1. Ir4Ru in I4/m, #87, (100) surface plane, 12.1 Å thick layer: DFT-LDA WF 5.42 eV
2. Mg2Si in Pnma, #62, (001) surface plane, 16.0 Å thick layer: DFT (PBEsol) WF 3.74 eV
3. InCuAuY in F-43m, #216, (110) surface plane, 7.1 Å thick layer: hybrid DFT (HSE06) WF 3.81 eV
4. MnPd4Cu4, (110) film, about 11 Å thick (on the ordered crystal's own axes): vdW-DF2 WF 5.26 eV
5. AuMg2Sr in Cmcm, #63, (110) surface plane, 16.4 Å thick layer: DFT (PBEsol) WF 3.48 eV
6. InAu2Mg3 in P4/mmm, #123, (101) surface plane, 9.5 Å thick layer: DFT-LDA WF 4.13 eV
7. Al3AuLa3Si2 in P-62m, #189, (10-10) surface plane, 6.2 Å thick layer: r2SCAN+SOC WF 2.44 eV
8. Zn2Sr in P63/mmc, #194, (11-20) surface plane, 8.7 Å thick layer: r2SCAN+D3(BJ) WF 3.22 eV